Computed values

Crystal; System; Theory; Remark; Result
amorphous SiO2 surface with 4.1 fluorine atoms per square nanometer; "etch step (*O)2SiF2 + ClF3(g) → (*O)SiF3 + *OClF2 (ClF3 breaking the Si-O back bond; once the site has reacted with 1 HF), at the Si that starts bonded to F at 1.56, F at 1.57, O at 1.60 and O at 1.60 Å, whose 1.60 Å bond breaks, 1.45 nm² cell"; r2SCAN+rVV10; "one patch of a glass that a learned potential made; one site of one small amorphous model; the surface is metastable, as it has a lower form"; "change in the cell's outward dipole (at the transition state, from the surface before the step) 0.45 e Å; change in the cell's outward dipole (with the products adsorbed, from the surface before the step) -0.07 e Å"
β-phase Si3N4(0001) at coverages of 6.0 NH2 nm⁻² and 6.0 NH nm⁻²; reaction N-H* + Si(NCO)4 → N-Si(NCO)3* + HNCO (first ligand exchange), 1.50 nm² cell; r2SCAN+rVV10; -; change in the cell's outward dipole (after the step, with any gaseous product gone, from the surface before the step) -0.56 e Å
bare GaSb(110); etch step NF3(g) → F (on 1 Ga) + NF2 (on 1 Sb) (NF3 breaking its N-F bond), 1.58 nm² cell; r2SCAN+rVV10; -; "change in the cell's outward dipole (at the transition state, from the surface before the step) 0.09 e Å; change in the cell's outward dipole (with the products adsorbed, from the surface before the step) -0.36 e Å"
chlorinated α-Al2O3 (0001) surface with 5.1 terminal Cl and 5.1 bridging OH per nm²; "reaction O-H* + Si2Cl6 → O-Si(SiCl3)Cl2* + HCl (first ligand exchange; SiCl3 = trichlorosilyl), 1.37 nm² cell"; r2SCAN+rVV10; -; change in the cell's outward dipole (after the step, with any gaseous product gone, from the surface before the step) -0.03 e Å